Calculated properties

hexagonal Ca<sub>3</sub>SSe<sub>2</sub> in P-6m2, #187, (11-20) surface, 8.2 Å film by HSE06@PBE => calculated lowest direct bandgap 3.273 eV
B31 NiSi, (100) surface, 12.7 Å film by PW91 => workfunction 4.8 eV [expt.: NiSi (Pnma): work function = 4.82 eV]
ScInN2 in R-3m, C substituting for N, 1 in 14 by GGA-PBEsol => calculated largest gap near E<sub>F</sub> 1.695 eV, calculated occupied-unoccupied gap 0.000 eV
AlGaN<sub>2</sub>, (11-20) surface slab, about 8 Å thick, with Sc for the outermost Ga by GGA-PBE => ionization potential 4.3 eV
rhombohedral WSTe in R3m, #160, 2D form, 1 layer by optB86b-vdW => energy of cleavage 0.5 J/m^2
monoclinic AlCsS<sub>2</sub> in C2/c, #15 by DFT-LDA => volume 28 Å^3/atom
hexagonal PdMnGe in P-62m, #189, (10-10) surface, 16.3 Å film by GGA-PBEsol => surface energy per unit area 1.6 J/m^2
rhombohedral NiClBr in R3m, #160, 2D form, 1 layer by HSE06 hybrid DFT => maximum site-projected spin moment 1.571 Bohr magnetons
trigonal GaInSb<sub>2</sub> in P3m1, #156 by PBE+D4 => volume 32 Å^3/atom
trigonal GaInN<sub>2</sub> in P3m1, #156, neutral missing In atom, 36-atom cell by PBE+D3(BJ) => total magnetic moment per cell 3 Bohr magnetons, maximum site-projected spin moment 0.824 Bohr magnetons
rhombohedral AgHF<sub>2</sub> in R-3m, #166 by GGA-PBEsol => volume 14 Å^3/atom
Hf3Zr2S9Se in Cm, sheet, 1 layer by rVV10 => formation energy from the elements -1.6 eV per atom